Crystal & Symmetry & Method & Formation enthalpy [eV/atom] \\
\hline
Sr$_{2}$Ca$_{2}$NF$_{5}$ & Immm, no. 71 & HSE06 & -3.21 \\